r2SCAN shifted to the HSE06 gap+SOC predicts that BaAgAuSiTe₄ (space group #5) has a n(0) of 3.23, a high-frequency relative permittivity of 10.4, a 589 nm refractive index of 3.61, a birefringence in the long-wavelength limit of 0.277, a birefringence value (Δn) at λ = 589 nm of 0.460 and a direct absorption edge (α = 1 μm⁻¹) of 0.42 eV.
r2SCAN+rVV10 shifted to the HSE06 gap gives KNbOBr₂Cl₂ (space group #5) a n(0) of 2.02, a high-frequency relative permittivity of 4.09, a 589 nm refractive index of 2.13, a birefringence in the long-wavelength limit of 0.211, a birefringence value (Δn) at λ = 589 nm of 0.296 and an Abbe value of 11.